crystal & space group & case & functional & remark & result \\
\hline
magnesium oxide & Fm$\bar{3}$m & Na interstitial defect, chemical potentials referenced to the elemental phases & rev-vdW-DF2 with HSE06 band edges & a lower state may be missing; not checked against measurements & formation energy with the Fermi level at midgap 6.57 eV; favoured charge state with the Fermi energy at the middle of the band gap 1 e \\
germanium-I & - & B interstitial defect, chemical potentials referenced to the elemental phases & r2SCAN with HSE06 band edges & an unsure finite-size correction; a lower state may be missing; the guest may have taken a host atom's site; not checked against measurements & formation energy with the Fermi level at midgap 4.19 eV; favoured charge state with the Fermi energy at the middle of the band gap 1 e \\
corundum-type gallium(III) oxide & - & Br incorporated on the O sublattice, chemical potentials referenced to the elemental phases & HSE06 hybrid DFT & not checked against measurements & formation energy with the Fermi level at midgap 5.04 eV; favoured charge state with the Fermi energy at the middle of the band gap 1 e; ΔE$_{f}$(q = +1) with the Fermi energy at the VBM 2.72 eV \\
4H-silicon carbide & - & W interstitial defect, chemical potentials referenced to the elemental phases & HSE06 hybrid DFT & a lower state may be missing; a hybrid suits this metal reservoir poorly; not checked against measurements & formation energy with the Fermi level at midgap 9.62 eV; favoured charge state with the Fermi energy at the middle of the band gap 1 e; ΔE$_{f}$(q = +4) with the Fermi energy at the VBM 6.09 eV; ΔE$_{f}$(q = +3) with the Fermi energy at the VBM 6.26 eV; ΔE$_{f}$(q = +2) with the Fermi energy at the VBM 6.85 eV; ΔE$_{f}$(q = +1) with the Fermi energy at the VBM 8.05 eV \\
hexagonal La2O3 & P-3m1 & interstitial B, with the pure elements as reservoirs & r2SCAN with HSE06 band edges & a lower state may be missing; not checked against measurements & formation energy with the Fermi level at midgap -0.58 eV; favoured charge state with the Fermi energy at the middle of the band gap 3 e \\
α-bismuth telluride & - & Cl interstitial defect, chemical potentials referenced to the elemental phases & HSE06 hybrid DFT & a lower state may be missing; not checked against measurements & formation energy with the Fermi level at midgap 0.73 eV; favoured charge state with the Fermi energy at the middle of the band gap -1 e; ΔE$_{f}$(q = +1) with the Fermi energy at the VBM 0.39 eV; ΔE$_{f}$(q = -1) with the Fermi energy at the VBM 1.15 eV \\
tungstenite (tungsten disulfide) & P6$_{3}$/mmc & Ti interstitial defect, chemical potentials referenced to the elemental phases & rev-vdW-DF2 with HSE06 band edges & a lower state may be missing; not checked against measurements & formation energy with the Fermi level at midgap 1.87 eV; favoured charge state with the Fermi energy at the middle of the band gap 1 e \\
ZnTe & F-43m & As on Zn's site, with the pure elements as reservoirs & HSE06 hybrid DFT & not checked against measurements & formation energy with the Fermi level at midgap 3.04 eV; favoured charge state with the Fermi energy at the middle of the band gap 1 e; ΔE$_{f}$(q = +1) with the Fermi energy at the VBM 1.88 eV; ΔE$_{f}$(q = 0) with the Fermi energy at the VBM 3.14 eV; ΔE$_{f}$(q = -1) with the Fermi energy at the VBM 4.62 eV; ΔE$_{f}$(q = -3) with the Fermi energy at the VBM 9.00 eV \\
zincblende Ge$_{0.5}$Si$_{0.5}$ & - & Gd incorporated on the Si sublattice, chemical potentials referenced to the elemental phases & HSE06 hybrid DFT & the guest's 4f shell is frozen; not checked against measurements & formation energy with the Fermi level at midgap 1.88 eV; favoured charge state with the Fermi energy at the middle of the band gap -1 e; ΔE$_{f}$(q = -1) with the Fermi energy at the VBM 2.43 eV \\
zincblende indium phosphide & F$\bar{4}$3m & Mo incorporated on the In sublattice, chemical potentials referenced to the elemental phases & HSE06 hybrid DFT & a hybrid suits this metal reservoir poorly; not checked against measurements & formation energy with the Fermi level at midgap 1.74 eV; favoured charge state with the Fermi energy at the middle of the band gap 1 e; ΔE$_{f}$(q = +1) with the Fermi energy at the VBM 1.03 eV; ΔE$_{f}$(q = 0) with the Fermi energy at the VBM 2.04 eV \\
alpha-Al2O3 & R-3c & W on Al's site, with the pure elements as reservoirs & rev-vdW-DF2 with HSE06 band edges & not checked against measurements & formation energy with the Fermi level at midgap 6.79 eV; favoured charge state with the Fermi energy at the middle of the band gap 1 e \\
zincblende cadmium sulphide & F$\bar{4}$3m & As incorporated on the S sublattice, chemical potentials referenced to the elemental phases & HSE06 hybrid DFT & not checked against measurements & formation energy with the Fermi level at midgap 2.61 eV; favoured charge state with the Fermi energy at the middle of the band gap -1 e; ΔE$_{f}$(q = +3) with the Fermi energy at the VBM 1.23 eV; ΔE$_{f}$(q = +1) with the Fermi energy at the VBM 2.07 eV; ΔE$_{f}$(q = 0) with the Fermi energy at the VBM 2.66 eV; ΔE$_{f}$(q = -1) with the Fermi energy at the VBM 3.67 eV \\